* NH2/H-terminated Si(100)-(2×1) (one of each per dimer, all NH2 on the same side of the dimer row), reaction N-H* + GaMe3 → N-GaMe2* + CH4 (first ligand exchange), 1.18 nm² cell: transition-state theory on HSE06-D3(BJ)//r²SCAN+rVV10 (remark: r2SCAN+rVV10 missed its lab check on barriers) common logarithm of the rate coefficient in s⁻¹ for reaction from the adsorbed state at T = 300 °C 3.4, common logarithm of the rate coefficient in s⁻¹ for reaction from the adsorbed state at T = 400 °C 5.0
* SiO2(101) surface (α-cristobalite) bearing 4.9 OH/nm² as single silanols, reaction O-Hf(MeCp)2(OMe)* + O3 → O-Hf(MeCp)(OMe)(MeCpO3)* (oxidant's insertion; following O-H* + Hf(MeCp)2Me(OMe) → O-Hf(MeCp)2(OMe)* + CH4; the grafted Hf is bonded to one O of the surface), 1.63 nm² cell: transition-state theory on r²SCAN+rVV10 (remark: not checked against measurements; one determinant describes ozone poorly) log10 of the rate constant in s⁻¹ from an intermediate at 100 °C 11.4, log10 of the rate constant in s⁻¹ from an intermediate at 200 °C 11.6, log10 of the rate constant in s⁻¹ from an intermediate at 300 °C 11.8, log10 of the rate constant in s⁻¹ from an intermediate at 400 °C 11.9
* otherwise H-covered Si(001)-2×1, reaction Ge2H6(g) → Ge2H5* + H* (dissociative adsorption) at the two atoms of one dimer (bare Ge and bare Ge), 2.36 nm² cell: transition-state theory on rev-vdW-DF2//r²SCAN+rVV10 (remark: r2SCAN+rVV10 missed its lab check on barriers) log10 of the rate coefficient in s⁻¹ for crossing the barrier out of the adsorbed state at 800 °C 9.8, log10 of the rate coefficient in s⁻¹ for crossing the barrier out of the adsorbed state at 1000 °C 10.2